formula  symmetry  case  method  remark  result
HfTi4MoN6  C2/m  -  optB86b-vdW  -  calculated band gap 0.00 eV
SiN2  Pa-3  Ga substituting for N, 1 in 32  BLYP+U  -  net spin moment of the cell 2 μB; largest spin moment on one atom 0.569 μB
Ca<sub>4</sub>IrO<sub>6</sub>  R-3c, no. 167  Zr<sub>Ca</sub> (6-fold site), 1 in every 16 substituted  HSE  doubtful: it includes the strain energy of another functional's geometry  substitution energy -3.35 eV
AgCu<sub>3</sub>Zn<sub>4</sub>  P4/mmm, no. 123  Cd<sub>Cu</sub> (site 3 of 3), 1 in every 12 substituted  r²SCAN  doubtful: the k-mesh, or the interpolation on it, may be too coarse  lattice constant a 3.951 Å; lattice constant c 6.947 Å
Y2Ag2Mg3  C2/m  -  PET-MAD-S 1.6 (machine-learned potential)  -  bulk modulus 52 GPa
La<sub>2</sub>PtSe  R-3m, no. 166  S<sub>Se</sub>, 1 in every 7 substituted  r2SCAN+SOC  -  density of states within about 0.4 eV of the Fermi level 0.658 states/eV per atom
ordered Sr<sub>0.5</sub>Ca<sub>0.5</sub>IrSi  P4mm, no. 99  Ca<sub>Sr</sub><sup>0</sup>, 24 atoms per supercell  LDA  -  density of states within about 0.4 eV of the Fermi level 0.470 states/eV per atom
GdCuO2  -  (11-20) film, about 7 Å thick (on the ordered crystal's own axes), with Ga for the outermost Gd  GGA-PBEsol  -  ionization energy 5.39 eV
TiAl (titanium monoaluminide)  I4<sub>1</sub>/amd, no. 141  (001) facet, 10.9 Å thick film  MS-B86bl  doubtful: it includes the strain energy of another functional's geometry  surface energy 1.74 J/m2
TaFeB<sub>4</sub>(11-20) slab  P6/mmm, no. 191  7.7 Å thick film  GGA-PBEsol  -  work function 4.72 eV
ZrMo<sub>3</sub>C<sub>2</sub>N<sub>2</sub>(010) slab  C2/m, no. 12  5.9 Å thick film  HSE  doubtful: it includes the strain energy of another functional's geometry  surface energy 2.50 J/m2
Fe<sub>5</sub>Ga<sub>3</sub>  Cmmm, no. 65  Ru<sub>Fe</sub> (site 1 of 3), 10% Ru-doped  PBEsol+DMFT  -  largest lasting moment of a d shell in the paramagnet 1.971 μB; largest instantaneous moment of a d shell 2.425 μB
ordered In<sub>0.5</sub>GaAl<sub>0.5</sub>O<sub>3</sub>(001) slab  C2/c, no. 15  10.4 Å thick film  HSE  -  calculated smallest direct gap 3.305 eV
Sn<sub>4</sub>PtS<sub>8</sub>Se<sub>2</sub>  Cm, no. 8  -  r2SCAN+D3(BJ)-ATM  doubtful  hole mass (harmonic mean over directions) 0.645 m_e
Rb<sub>2</sub>AgAuH<sub>6</sub>  I4/mmm, no. 139  -  GGA-PBEsol  without LO-TO splitting  highest zone-center phonon frequency 1823 cm-1
Sc<sub>5</sub>Co<sub>4</sub>Cu(110) slab  P4/mmm, no. 123  6.5 Å thick film  HSE  -  density of states within about 0.2 eV of the Fermi level 0.653 states/eV per atom
HgSb2  I41/amd  (110) surface, 10.3 Å film  HSE  -  work function 4.51 eV
GaAlBAs<sub>3</sub>  Imm2, no. 44  Al<sub>Ga</sub><sup>0</sup>, supercell size: 54 atoms, reference: pure elements  HSE  doubtful: it includes the strain energy of another functional's geometry  formation energy -0.26 eV
RbPt<sub>2</sub>Se<sub>3</sub>  R-3m, no. 166  -  LDA  doubtful: it includes the strain energy of another functional's geometry  formation energy -0.61 eV/atom
Ba<sub>2</sub>CdTeO<sub>6</sub>  R-3, no. 148  Cd<sub>Ba</sub><sup>0</sup>, supercell size: 30 atoms, reference: pure elements  AM05  doubtful: it includes the strain energy of another functional's geometry  formation energy 4.92 eV
Ac2MnO2Se2  P-1  -  SCAN  -  largest spin moment on one atom 4.423 μB
ordered Rb<sub>0.5</sub>K<sub>0.5</sub>SnBi  P3m1, no. 156  Sb<sub>Bi</sub> (site 2 of 2), 1 in every 8 substituted  r²SCAN  -  substitution energy -0.23 eV
Co<sub>2</sub>PtAl<sub>3</sub>  P4/mmm, no. 123  -  GGA-PBEsol  -  calculated band gap 0.00 eV
Mg<sub>3</sub>Lu<sub>3</sub>Ir<sub>2</sub>Au  P-62m, no. 189  -  GGA-PBEsol  -  density of states within about 0.4 eV of the Fermi level 0.561 states/eV per atom